DFT results

Task: estimate the transition-state theory on RPBE//r2SCAN+rVV10 result for the reaction NH3(g) → NH2* + H* (dissociative adsorption; NH2 goes to the Si adatom and H to the Si rest atom) at an adatom and the nearest rest atom (bare Si and bare Si) on clean Si(111)-2×2 with adatoms (1.54 nm² cell) (remark: r2SCAN+rVV10 missed its lab check on barriers; a spin crossing wasn't calculated; the surface has already gained unpaired spins).
Answer: log10 of the first-order rate constant in s⁻¹ for barrier crossing from the adsorbed state at 400 °C 9.3 and log10 of the first-order rate constant in s⁻¹ for barrier crossing from the adsorbed state at 600 °C 10.0

Task: estimate the transition-state theory on ωB97M-V//r2SCAN+rVV10 result for the reaction O-SiH2(NEt2)* → O-SiH3* + EtN=CHMe (β-hydride elimination; following O-H* + SiH2(NEt2)2 → O-SiH2(NEt2)* + HNEt2; the grafted Si is bonded to one O of the surface) on amorphous SiO<sub>2</sub> surface with an OH density of 4.1 nm⁻² (1.45 nm² cell) (remark: not checked against measurements; one patch of a glass that a learned potential made).
Answer: log10[k(100 °C)/s⁻¹] -25.3, log10[k(200 °C)/s⁻¹] -17.2, log10[k(300 °C)/s⁻¹] -12.0 and log10[k(400 °C)/s⁻¹] -8.3

Task: estimate the transition-state theory on rev-vdW-DF2//r2SCAN+rVV10 result for the reaction SiHCl3(g) → SiHCl2* + Cl* (dissociative adsorption) at the two atoms of one dimer (bare Si and bare Si) on otherwise H-terminated Si<sub>0.5</sub>Ge<sub>0.5</sub>(001)-(2×1), coherently strained to Si (−2.0% strain) (2.36 nm² cell) (remark: r2SCAN+rVV10 missed its lab check on barriers; one random arrangement of the alloy).
Answer: log₁₀ of the first-order rate constant for reaction from the adsorbed state, in s⁻¹, at 800 °C 10.5 and log₁₀ of the first-order rate constant for reaction from the adsorbed state, in s⁻¹, at 1000 °C 10.7